Relaxed structures from a DFT study of these cases:
- a regular Si-Si bond with added H and F near the interface of SiO2 on Si0.75Ge0.25(001) strained to Si
- a regular Si-Si bond near the interface of SiO2 on Si0.75Ge0.25(001) strained to Si

They can include metastable forms and reference structures, such as a clean host or a free molecule. Learned potentials proposed many of the starting structures, and made any amorphous part.

A periodic cell (FGe20H7O69Si113), relaxed in r2SCAN:
210
Lattice="10.8886 0 0 0 10.8886 0 0.5327 0.1803 30.2467" pbc="T T T"
O 8.33 2.699 0.245
O 2.808 8.189 0.153
Si 1.65 7.097 0.595
Si 3.926 9.313 0.624
Si 1.269 1.27 0.729
Si 4.392 4.105 0.659
Si 7.439 7.36 0.728
Si 9.123 9.087 0.715
Si 7.244 1.567 0.764
Si 9.445 3.77 0.825
Si 2.794 5.402 1.839
Si 8.307 5.507 1.937
Si 0.073 8.187 1.945
Si 5.57 8.183 1.914
Si 2.817 0.021 1.966
Si 5.672 2.749 2.054
Si 8.277 10.825 2.071
Si 0.044 2.609 2.177
Si 4.193 6.755 3.23
Si 4.207 1.374 3.312
Si 1.493 4.058 3.313
Si 9.684 6.777 3.348
Si 1.454 9.526 3.317
Si 6.997 4.128 3.372
Si 6.838 9.521 3.381
Si 9.606 1.248 3.485
Si 2.85 8.136 4.619
Si 2.859 2.724 4.684
Si 8.296 2.716 4.743
Ge 0.115 5.38 4.739
Ge 5.514 5.41 4.699
Si 8.271 8.143 4.676
Ge 0.104 10.783 4.804
Ge 5.49 10.868 4.765
Ge 1.5 1.349 6.108
Ge 6.919 1.366 6.137
Si 4.181 4.04 6.11
Si 9.641 4.009 6.143
Ge 1.518 6.798 6.095
Ge 6.915 6.785 6.104
Si 9.59 9.43 6.138
Si 4.132 9.451 6.104
Si 5.527 2.709 7.497
Si 10.988 2.663 7.511
Si 2.85 5.395 7.486
Si 8.264 5.363 7.473
Si 5.509 8.127 7.482
Si 10.97 8.106 7.482
Si 2.811 10.815 7.484
Si 8.274 10.823 7.492
Si 4.162 1.323 8.797
Si 1.494 4.011 8.82
Si 9.608 6.732 8.809
Si 1.437 9.46 8.84
Si 6.9 9.455 8.821
Si 9.621 1.288 8.865
Si 6.924 4.01 8.865
Si 4.167 6.769 8.872
Si 8.266 2.63 10.235
Si 2.848 2.668 10.189
Ge 10.959 5.335 10.164
Ge 5.544 5.375 10.242
Si 2.778 8.126 10.222
Si 8.265 8.088 10.167
Ge 5.497 10.822 10.157
Ge 10.963 10.787 10.273
Ge 6.87 1.249 11.625
Ge 1.521 1.313 11.628
Si 4.176 3.983 11.607
Si 9.65 3.966 11.583
Ge 1.401 6.723 11.606
Si 9.565 9.375 11.615
Si 4.125 9.51 11.563
Ge 6.948 6.764 11.652
Si 2.812 5.348 12.931
Si 5.479 8.192 12.896
Si 5.501 2.63 13.006
Si 11.02 2.668 12.978
Si 8.339 5.3 12.97
Si 10.859 8.011 13.027
Si 8.182 10.674 12.978
Si 2.868 10.836 13.049
Si 9.585 1.228 14.148
Si 4.144 6.8 14.178
Si 1.444 9.377 14.231
Si 6.943 3.954 14.277
Si 1.521 4.022 14.356
Si 6.799 9.364 14.435
Si 4.205 1.334 14.489
Si 9.539 6.631 14.501
Ge 5.82 5.693 15.438
Si 10.752 10.563 15.404
Si 8.354 2.581 15.59
Si 7.545 7.408 15.614
Si 2.805 8.095 15.637
Si 3.039 2.922 15.835
Ge 11.08 5.349 15.841
H 9.751 9.538 15.819
Ge 5.597 10.865 15.907
O 0.559 0.391 16.682
Si 10.044 3.506 16.912
Si 4.318 4.634 16.966
Si 7.324 1.184 17.145
Si 1.839 6.555 17.119
Si 3.943 9.56 17.051
O 2.227 2.32 17.161
Si 0.696 1.812 17.436
O 3.104 5.588 17.533
H 2.953 10.481 17.669
O 8.435 10.958 17.669
Ge 7.277 7.74 17.947
H 9.538 3.872 18.25
O 5.123 4.069 18.257
O 10.212 8.924 18.33
O 6.906 2.138 18.412
Si 8.688 9.516 18.375
O 1.259 7.169 18.522
Si 5.277 8.708 18.738
O 0.411 1.422 18.965
Si 6.392 3.522 19.091
O 7.567 4.655 19.167
Si 10.795 7.686 19.241
O 9.755 6.419 19.304
Si 8.149 6.148 19.523
O 5.726 10.072 19.56
O 4.694 7.661 19.858
F 8.474 9.753 19.937
Si 10.966 1.346 20.526
O 5.873 3.195 20.576
O 11.082 8.267 20.726
O 9.371 1.24 20.846
O 0.667 2.701 21.136
O 7.916 6.385 21.117
Si 5.625 10.525 21.12
O 0.758 10.87 21.101
O 4.661 0.918 21.24
O 3.302 3.127 21.25
Si 4.758 2.505 21.525
Si 4.587 7.755 21.477
O 7.063 10.935 21.711
O 1.612 5.056 21.77
Si 11.009 9.529 21.756
Si 1.853 3.441 21.918
O 3.074 7.351 21.868
O 4.967 9.271 21.923
Si 8.626 0.326 21.977
O 5.595 6.724 22.2
O 9.485 9.856 22.213
Si 7.093 6.206 22.502
Si 2.379 6.144 22.683
O 5.254 2.749 23.046
O 7.1 4.657 22.988
O 0.937 9.167 23.094
O 8.691 1.165 23.35
O 1.732 2.871 23.419
O 3.553 5.314 23.426
O 7.71 7.11 23.691
O 1.412 6.718 23.834
Si 6.264 3.639 23.941
H 2.211 3.284 24.144
Si 0.73 8.107 24.291
O 10.071 7.802 24.541
Si 8.06 1.294 24.815
O 7.177 2.652 24.834
O 5.422 4.53 25
Si 3.959 5.196 24.974
Si 8.627 7.31 25.006
O 7.168 10.86 25.172
O 2.817 4.217 25.594
O 1.381 8.674 25.637
O 3.987 6.647 25.661
O 9.293 1.454 25.846
O 8.734 5.885 25.788
O 8.028 8.462 25.982
O 5.483 8.838 25.967
H 2.847 10.684 26.124
Si 6.903 9.609 26.179
O 0.752 2.718 26.387
Si 4.56 7.727 26.721
Si 2.186 9.53 26.741
Si 10.161 2.278 26.919
Si 2.023 3.595 26.858
O 9.376 3.663 27.244
Si 8.956 5.232 27.253
O 3.311 8.525 27.374
O 3.069 2.638 27.626
O 5.227 4.193 27.69
O 6.917 10.232 27.676
O 1.589 4.835 27.785
O 5.405 6.878 27.823
O 1.145 10.058 27.86
O 5.338 1.48 27.975
O 10.142 6.083 27.987
O 7.572 5.355 28.068
O 10.375 1.261 28.17
Si 4.53 2.844 28.279
Si 5.997 5.467 28.363
Si 6.125 0.272 28.73
Si 0.561 5.56 28.793
Si 11.007 10.812 28.849
O 9.889 9.757 29.385
O 1.378 6.756 29.502
H 7.686 7.312 29.541
O 5.079 10.224 29.539
O 7.195 0.975 29.701
O 10.933 4.458 29.849
H 2.314 2.34 29.933
O 4.392 3.118 29.869
O 5.759 5.365 29.971
O 0.871 0.334 30.216

A periodic cell (FGe20H7O69Si113), relaxed in r2SCAN:
210
Lattice="10.8886 0 0 0 10.8886 0 0.5327 0.1803 30.2467" pbc="T T T"
O 2.809 8.211 0.135
O 8.326 2.725 0.241
Si 4.414 4.117 0.646
Si 1.648 7.119 0.576
Si 3.931 9.335 0.608
Si 1.279 1.317 0.708
Si 7.454 7.397 0.742
Si 9.146 9.119 0.734
Si 7.253 1.582 0.764
Si 9.436 3.802 0.821
Si 2.809 5.428 1.821
Si 2.827 0.058 1.947
Si 5.58 8.222 1.919
Si 8.32 5.545 1.952
Si 0.098 8.22 1.953
Si 5.693 2.781 2.061
Si 8.299 10.865 2.083
Si 0.047 2.644 2.167
Si 4.205 6.79 3.229
Si 4.217 1.412 3.309
Si 1.504 4.095 3.304
Si 1.478 9.571 3.321
Si 7.009 4.17 3.387
Si 9.703 6.822 3.358
Si 6.854 9.566 3.387
Si 9.62 1.299 3.498
Si 2.876 8.185 4.627
Si 2.879 2.774 4.684
Ge 0.144 5.43 4.744
Ge 5.535 5.465 4.716
Si 8.3 8.204 4.688
Ge 5.513 0.034 4.771
Si 8.319 2.772 4.762
Ge 0.136 10.843 4.81
Ge 1.528 1.41 6.125
Si 4.196 4.09 6.122
Ge 1.544 6.851 6.107
Ge 6.946 6.852 6.116
Si 4.16 9.508 6.115
Ge 6.937 1.424 6.152
Si 9.669 4.073 6.159
Si 9.623 9.501 6.153
Si 0.136 2.737 7.53
Si 5.55 2.772 7.518
Si 8.305 5.444 7.49
Si 2.878 5.453 7.508
Si 5.549 8.202 7.5
Si 11.013 8.18 7.495
Si 2.85 10.883 7.501
Si 8.311 10.903 7.512
Si 4.192 1.388 8.834
Si 9.652 6.822 8.831
Si 6.94 9.542 8.846
Si 9.653 1.384 8.892
Si 1.522 4.08 8.861
Si 6.95 4.096 8.867
Si 4.212 6.83 8.879
Si 1.49 9.526 8.862
Si 2.883 2.738 10.235
Ge 11.011 5.447 10.203
Si 2.861 8.198 10.241
Si 8.298 8.171 10.193
Ge 5.556 10.916 10.205
Si 8.307 2.766 10.254
Ge 5.581 5.448 10.269
Ge 11.004 10.864 10.273
Ge 6.91 1.409 11.649
Si 9.651 4.137 11.627
Ge 1.501 6.808 11.642
Si 4.23 9.546 11.608
Si 9.602 9.473 11.622
Ge 1.546 1.368 11.658
Si 4.217 4.067 11.65
Ge 6.982 6.844 11.683
Si 11.016 2.786 12.936
Si 2.901 5.436 13.013
Si 10.925 8.105 13.006
Si 5.576 8.237 13.008
Si 8.224 10.818 12.958
Si 2.932 10.854 13.04
Si 5.556 2.772 13.088
Si 8.349 5.469 13.091
Si 9.574 1.38 14.132
Si 1.502 9.388 14.246
Si 1.539 4.063 14.337
Si 4.244 6.863 14.339
Si 6.969 4.127 14.436
Si 4.238 1.379 14.469
Si 6.912 9.533 14.452
Si 9.65 6.824 14.553
H 1.48 1.313 14.876
Si 0.424 0.291 15.185
Si 8.348 2.659 15.652
Si 2.78 8.096 15.707
Si 2.935 2.82 15.816
Ge 11.083 5.362 15.807
Ge 5.684 5.634 15.783
Si 8.247 8.227 15.898
Ge 5.592 10.91 15.91
O 11.159 0.353 16.817
Si 10.045 3.564 16.957
Si 4.146 4.426 17.012
Si 3.903 9.609 17.037
Si 7.325 1.183 17.147
O 2.144 2.171 17.129
Si 1.806 6.474 17.141
Si 0.606 1.799 17.509
Ge 6.776 7.089 17.46
O 8.501 0.14 17.647
O 2.999 5.453 17.593
H 2.943 10.552 17.672
Si 8.931 9.466 17.755
O 4.987 3.87 18.29
H 9.572 3.983 18.289
O 10.376 8.945 18.291
O 6.84 2.008 18.465
O 1.174 6.995 18.547
Si 5.194 8.543 18.605
O 0.45 1.52 19.068
Si 6.283 3.382 19.114
O 9.532 6.466 19.099
F 8.079 9.015 19.063
O 7.483 4.481 19.18
Si 10.71 7.601 19.176
Si 7.958 6.046 19.35
O 5.671 9.882 19.446
O 4.622 7.502 19.745
Si 10.887 1.221 20.563
O 5.753 3.085 20.596
O 9.272 1.053 20.731
O 11.02 8.054 20.695
O 7.748 6.368 20.944
Si 5.531 10.359 20.989
O 0.66 10.693 21.012
O 4.601 0.772 21.149
O 3.167 2.919 21.29
O 0.51 2.48 21.405
Si 4.475 7.612 21.362
Si 4.653 2.345 21.515
O 6.988 10.735 21.554
O 2.967 7.174 21.744
Si 10.907 9.352 21.657
O 1.509 4.868 21.847
O 4.825 9.137 21.798
Si 8.531 0.132 21.853
O 9.329 9.613 21.935
Si 1.762 3.259 22.041
O 5.487 6.626 22.134
Si 7.002 6.125 22.37
Si 2.308 6.013 22.658
O 7.013 4.562 22.826
O 5.183 2.596 23.028
O 0.792 9.085 23.042
O 8.672 0.901 23.259
O 3.513 5.231 23.403
O 1.76 2.744 23.564
O 7.645 6.99 23.584
Si 6.234 3.541 23.825
O 1.381 6.658 23.806
H 2.27 3.207 24.236
Si 0.645 8.024 24.246
O 9.99 7.691 24.47
Si 8.092 1.215 24.721
O 7.236 2.585 24.654
O 5.429 4.428 24.919
Si 3.987 5.143 24.933
Si 8.535 7.217 24.918
O 7.172 10.838 25.187
O 2.847 4.214 25.626
O 4.075 6.611 25.579
O 1.271 8.618 25.593
O 9.357 1.456 25.702
O 8.652 5.812 25.734
O 7.944 8.383 25.887
O 5.431 8.872 25.992
H 2.809 10.582 26.043
Si 6.886 9.579 26.171
O 0.769 2.737 26.416
Si 4.544 7.696 26.685
Si 2.126 9.452 26.681
Si 10.158 2.259 26.849
Si 2.055 3.589 26.889
O 9.329 3.617 27.188
Si 8.945 5.195 27.202
O 3.233 8.419 27.304
O 3.106 2.615 27.633
O 5.265 4.182 27.668
O 6.957 10.193 27.676
O 1.651 4.824 27.837
O 5.401 6.866 27.794
O 1.122 10.018 27.816
O 10.177 6.038 27.872
O 5.393 1.47 27.953
O 10.327 1.212 28.083
O 7.597 5.369 28.073
Si 4.576 2.83 28.266
Si 6.015 5.467 28.345
Si 6.162 0.255 28.717
Si 0.564 5.569 28.767
Si 11.011 10.812 28.804
O 9.912 9.773 29.402
O 1.341 6.786 29.496
O 5.091 10.222 29.513
H 7.712 7.341 29.553
O 7.213 0.959 29.712
O 10.892 4.494 29.827
O 4.454 3.108 29.858
H 2.343 2.44 29.969
O 5.768 5.38 29.952
O 0.915 0.406 30.122

A periodic cell (FGe20H7O69Si113, charge +1, net moment 1 μB), relaxed in r2SCAN:
210
Lattice="10.8886 0 0 0 10.8886 0 0.5327 0.1803 30.2467" pbc="T T T"
O 2.815 8.201 0.135
O 8.333 2.719 0.243
Si 1.652 7.111 0.573
Si 3.933 9.325 0.61
Si 1.272 1.298 0.707
Si 4.407 4.115 0.652
Si 7.455 7.379 0.743
Si 9.143 9.102 0.734
Si 7.256 1.577 0.756
Si 9.444 3.789 0.832
Si 2.81 5.425 1.828
Si 2.827 0.048 1.947
Si 0.102 8.211 1.949
Si 5.585 8.212 1.918
Si 8.325 5.533 1.956
Si 5.697 2.775 2.054
Si 8.302 10.857 2.075
Si 0.055 2.63 2.175
Si 4.211 6.782 3.232
Si 4.223 1.405 3.3
Si 1.511 4.087 3.304
Si 1.48 9.559 3.319
Si 7.014 4.158 3.387
Si 9.713 6.813 3.353
Si 6.862 9.559 3.38
Si 9.624 1.282 3.498
Si 2.884 8.179 4.625
Si 2.893 2.77 4.679
Ge 0.152 5.423 4.739
Ge 5.544 5.457 4.717
Si 8.315 8.201 4.676
Ge 5.52 0.028 4.76
Si 8.327 2.761 4.759
Ge 0.139 10.826 4.813
Ge 1.54 1.401 6.108
Ge 6.944 1.412 6.145
Si 4.208 4.082 6.125
Si 9.682 4.065 6.15
Ge 1.554 6.84 6.101
Ge 6.967 6.852 6.1
Si 4.172 9.503 6.106
Si 9.63 9.484 6.162
Si 0.154 2.728 7.513
Si 5.567 2.763 7.515
Si 8.324 5.448 7.474
Si 2.889 5.451 7.506
Si 0.139 8.16 7.5
Si 5.573 8.201 7.481
Si 2.863 10.881 7.486
Si 8.312 10.893 7.512
Si 4.201 1.381 8.827
Si 6.972 4.106 8.844
Si 9.672 6.798 8.844
Si 1.51 9.521 8.846
Si 9.667 1.379 8.868
Si 1.533 4.068 8.852
Si 4.244 6.832 8.855
Si 6.941 9.534 8.857
Si 2.9 2.737 10.227
Si 8.343 2.788 10.217
Ge 11.029 5.408 10.224
Si 2.911 8.21 10.211
Si 8.311 8.157 10.188
Ge 5.546 10.913 10.218
Ge 11.011 10.854 10.245
Ge 5.596 5.442 10.25
Ge 1.55 1.358 11.625
Ge 6.923 1.466 11.586
Si 4.24 4.066 11.642
Ge 1.582 6.791 11.582
Si 4.224 9.549 11.645
Si 9.622 9.465 11.601
Si 9.676 4.089 11.668
Ge 6.999 6.82 11.674
Si 11.017 8.083 12.917
Si 8.238 10.886 12.869
Si 11.071 2.734 12.982
Si 2.953 5.443 13.014
Si 5.61 8.228 13
Si 5.591 2.797 13.084
Si 8.357 5.439 13.095
Si 2.898 10.891 13.057
Si 9.607 1.343 14.177
Si 1.575 4.072 14.332
Si 1.481 9.422 14.255
Si 4.254 1.393 14.429
Si 9.738 6.8 14.444
Si 4.29 6.872 14.362
Si 6.945 9.604 14.356
Si 6.988 4.125 14.497
Si 10.526 10.394 15.255
Si 8.804 8.71 15.483
Si 8.297 2.547 15.697
Si 2.751 8.067 15.681
Si 2.968 2.82 15.775
Ge 11.075 5.32 15.813
Ge 5.767 5.721 15.87
Ge 5.535 10.865 15.866
O 2.042 1.911 16.839
Si 10.003 3.497 16.943
O 10.988 10.986 16.863
Si 3.871 9.567 17.021
Si 4.16 4.455 17.076
Si 1.777 6.467 17.142
Si 7.206 1.062 17.187
Si 0.552 1.707 17.411
O 2.969 5.451 17.627
H 10.864 10.309 17.581
Ge 6.79 7.178 17.715
H 2.918 10.518 17.652
O 8.194 10.742 17.723
Si 8.482 9.135 17.918
O 10.106 8.838 18.237
H 9.643 3.849 18.333
O 4.963 3.861 18.358
O 6.783 1.964 18.473
O 1.123 7.073 18.506
Si 5.098 8.58 18.697
O 0.469 1.316 18.954
Si 6.272 3.34 19.157
O 7.489 4.426 19.189
O 9.539 6.368 19.173
Si 10.638 7.576 19.186
Si 7.963 5.974 19.475
F 8.038 8.945 19.481
O 5.578 9.94 19.484
O 4.475 7.572 19.823
Si 10.92 1.227 20.508
O 5.785 3.038 20.648
O 9.309 1.1 20.71
O 10.975 8.132 20.657
Si 5.528 10.395 21.046
O 7.805 6.255 21.066
O 0.685 10.732 21.054
O 4.554 0.771 21.237
O 0.577 2.577 21.158
O 3.199 2.981 21.289
Si 4.466 7.644 21.453
O 7.003 10.827 21.507
Si 4.649 2.35 21.573
Si 10.899 9.391 21.682
O 1.529 4.946 21.782
Si 8.539 0.212 21.853
O 2.961 7.267 21.887
O 4.919 9.143 21.883
Si 1.757 3.332 21.954
O 9.336 9.697 21.981
O 5.483 6.588 22.114
Si 6.978 6.082 22.456
Si 2.288 6.042 22.7
O 6.984 4.528 22.918
O 0.788 9.057 23.043
O 5.149 2.588 23.09
O 8.635 1.009 23.244
O 3.481 5.225 23.421
O 1.616 2.788 23.46
O 7.576 6.982 23.659
O 1.315 6.624 23.841
Si 6.193 3.516 23.915
H 2.094 3.208 24.183
Si 0.606 8.013 24.264
O 9.939 7.715 24.455
Si 8.069 1.206 24.74
O 7.174 2.554 24.754
O 5.377 4.421 24.978
Si 3.932 5.126 24.963
Si 8.514 7.207 24.963
O 7.19 10.781 25.144
O 2.783 4.177 25.606
O 4.013 6.596 25.606
O 1.232 8.608 25.608
O 9.336 1.431 25.718
O 8.674 5.794 25.749
O 7.934 8.354 25.954
O 5.419 8.848 25.976
H 2.773 10.577 26.013
Si 6.871 9.56 26.172
O 0.742 2.701 26.42
Si 4.519 7.691 26.689
Si 2.103 9.455 26.678
Si 10.133 2.237 26.869
Si 2.02 3.564 26.892
O 9.314 3.6 27.209
Si 8.932 5.178 27.225
O 3.22 8.436 27.304
O 3.081 2.608 27.642
O 5.225 4.187 27.682
O 6.929 10.212 27.657
O 1.621 4.812 27.824
O 5.379 6.866 27.798
O 1.114 10.03 27.82
O 10.151 6.025 27.913
O 5.37 1.478 27.967
O 10.299 1.2 28.107
O 7.569 5.357 28.067
Si 4.547 2.832 28.279
Si 5.991 5.467 28.35
Si 6.148 0.262 28.717
Si 0.557 5.558 28.778
Si 10.995 10.8 28.816
O 9.903 9.746 29.4
O 1.35 6.773 29.494
O 5.092 10.219 29.52
H 7.714 7.321 29.554
O 7.213 0.959 29.704
O 10.915 4.48 29.85
O 4.426 3.109 29.873
H 2.328 2.409 29.955
O 5.756 5.381 29.958
O 0.889 0.385 30.145

A periodic cell (FGe20H7O69Si113, charge +2), relaxed in r2SCAN:
210
Lattice="10.8886 0 0 0 10.8886 0 0.5327 0.1803 30.2467" pbc="T T T"
O 2.814 8.203 0.138
O 8.339 2.715 0.247
Si 4.41 4.114 0.631
Si 1.651 7.11 0.554
Si 3.937 9.326 0.593
Si 1.268 1.288 0.683
Si 7.26 1.572 0.741
Si 7.452 7.369 0.726
Si 9.138 9.097 0.712
Si 9.452 3.788 0.819
Si 2.815 5.426 1.826
Si 2.828 0.048 1.939
Si 0.098 8.212 1.943
Si 5.589 8.208 1.912
Si 5.695 2.772 2.049
Si 8.324 5.53 1.954
Si 8.31 10.851 2.074
Si 0.07 2.628 2.166
Si 4.213 6.783 3.219
Si 4.225 1.401 3.289
Si 1.517 4.086 3.295
Si 9.716 6.811 3.343
Si 1.482 9.557 3.303
Si 7.014 4.152 3.374
Si 6.866 9.554 3.371
Si 9.631 1.287 3.481
Si 2.886 8.177 4.629
Si 2.896 2.765 4.682
Ge 0.158 5.422 4.738
Ge 5.548 5.461 4.717
Si 8.32 8.197 4.681
Si 8.329 2.76 4.765
Ge 0.144 10.823 4.812
Ge 5.524 10.916 4.758
Ge 1.544 1.395 6.104
Ge 6.949 1.405 6.142
Si 4.213 4.082 6.116
Si 9.69 4.064 6.145
Ge 1.558 6.835 6.097
Ge 6.974 6.845 6.098
Si 4.179 9.501 6.1
Si 9.635 9.483 6.157
Si 0.161 2.724 7.517
Si 5.573 2.764 7.519
Si 2.895 5.447 7.514
Si 8.333 5.442 7.487
Si 0.147 8.158 7.506
Si 5.58 8.197 7.485
Si 2.871 10.874 7.497
Si 8.317 10.889 7.522
Si 4.205 1.386 8.827
Si 6.973 4.103 8.848
Si 9.677 6.8 8.847
Si 9.672 1.38 8.869
Si 1.536 4.065 8.854
Si 4.25 6.833 8.853
Si 1.514 9.517 8.85
Si 6.944 9.531 8.858
Si 2.904 2.735 10.24
Si 8.345 2.781 10.23
Ge 11.035 5.408 10.232
Si 2.92 8.207 10.219
Si 8.313 8.156 10.199
Ge 5.554 10.916 10.229
Ge 5.601 5.443 10.261
Ge 11.015 10.854 10.253
Ge 1.554 1.355 11.632
Ge 6.933 1.457 11.6
Si 4.252 4.057 11.649
Ge 1.6 6.78 11.585
Si 4.229 9.549 11.647
Si 9.634 9.457 11.607
Si 9.679 4.089 11.672
Ge 7.003 6.818 11.683
Si 11.038 8.074 12.91
Si 8.25 10.868 12.897
Si 11.075 2.736 12.987
Si 2.968 5.434 13.025
Si 5.613 8.229 13.009
Si 5.605 2.791 13.1
Si 8.36 5.436 13.106
Si 2.903 10.889 13.067
Si 9.608 1.356 14.189
Si 1.574 4.075 14.337
Si 1.482 9.421 14.253
Si 4.252 1.396 14.436
Si 9.74 6.815 14.437
Si 4.292 6.875 14.371
Si 6.932 9.604 14.374
Si 6.988 4.133 14.514
Si 10.524 10.401 15.252
Si 8.805 8.722 15.478
Si 8.293 2.553 15.712
Si 2.747 8.071 15.686
Si 2.965 2.824 15.784
Ge 11.071 5.325 15.814
Ge 5.771 5.738 15.891
Ge 5.524 10.868 15.883
O 2.04 1.903 16.833
O 10.987 10.977 16.861
Si 10.006 3.499 16.95
Si 3.86 9.569 17.031
Si 4.159 4.461 17.087
Si 1.772 6.47 17.148
Si 7.199 1.063 17.2
Si 0.551 1.699 17.413
O 2.964 5.454 17.627
H 10.845 10.3 17.577
Ge 6.794 7.196 17.73
H 2.902 10.514 17.665
O 8.182 10.738 17.724
Si 8.463 9.13 17.924
O 10.092 8.836 18.224
H 9.652 3.855 18.34
O 4.961 3.86 18.362
O 6.778 1.965 18.481
O 1.115 7.081 18.504
Si 5.09 8.582 18.71
O 0.466 1.309 18.952
Si 6.269 3.343 19.167
O 7.487 4.428 19.186
O 9.533 6.37 19.169
Si 10.628 7.582 19.185
Si 7.959 5.973 19.481
F 8.041 8.955 19.496
O 5.568 9.945 19.486
O 4.467 7.573 19.829
Si 10.916 1.229 20.509
O 9.304 1.101 20.705
O 5.781 3.044 20.657
O 10.965 8.143 20.651
O 0.57 2.586 21.147
O 7.803 6.254 21.069
Si 5.523 10.401 21.052
O 0.683 10.739 21.06
O 4.549 0.777 21.24
O 3.194 2.987 21.291
Si 4.461 7.648 21.46
O 6.999 10.831 21.507
Si 4.642 2.354 21.579
Si 10.895 9.398 21.685
O 1.524 4.953 21.777
Si 8.535 0.217 21.851
Si 1.748 3.339 21.948
O 2.955 7.274 21.892
O 4.917 9.146 21.886
O 9.334 9.704 21.99
O 5.48 6.59 22.117
Si 6.974 6.082 22.458
Si 2.283 6.045 22.699
O 6.982 4.529 22.921
O 0.787 9.054 23.041
O 5.142 2.592 23.097
O 8.63 1.022 23.24
O 3.479 5.225 23.416
O 1.599 2.795 23.453
O 7.572 6.986 23.658
O 1.315 6.622 23.848
Si 6.19 3.518 23.917
H 2.092 3.205 24.172
Si 0.605 8.012 24.263
O 9.939 7.715 24.459
Si 8.064 1.21 24.735
O 7.168 2.556 24.762
O 5.377 4.428 24.98
Si 3.931 5.129 24.955
Si 8.513 7.207 24.958
O 7.19 10.781 25.139
O 2.785 4.177 25.601
O 4.006 6.597 25.605
O 1.23 8.61 25.609
O 9.329 1.428 25.721
O 8.669 5.791 25.744
O 7.933 8.35 25.955
O 5.417 8.851 25.971
H 2.771 10.584 26.011
Si 6.872 9.557 26.16
O 0.74 2.698 26.416
Si 4.517 7.694 26.681
Si 2.105 9.457 26.671
Si 10.13 2.237 26.861
Si 2.019 3.561 26.879
O 9.317 3.6 27.215
Si 8.93 5.177 27.216
O 3.222 8.441 27.305
O 3.078 2.605 27.637
O 5.224 4.189 27.681
O 6.932 10.208 27.651
O 1.622 4.806 27.82
O 5.377 6.87 27.797
O 1.122 10.029 27.826
O 10.147 6.027 27.911
O 5.375 1.481 27.965
O 10.3 1.204 28.109
O 7.571 5.357 28.069
Si 4.544 2.832 28.267
Si 5.991 5.471 28.336
Si 6.152 0.261 28.7
Si 0.557 5.558 28.76
Si 10.991 10.798 28.803
O 9.895 9.741 29.386
O 1.351 6.774 29.483
H 7.709 7.31 29.54
O 5.095 10.222 29.514
O 7.215 0.951 29.7
O 10.92 4.49 29.849
H 2.321 2.387 29.919
O 4.418 3.108 29.867
O 5.757 5.383 29.952
O 0.867 0.372 30.155
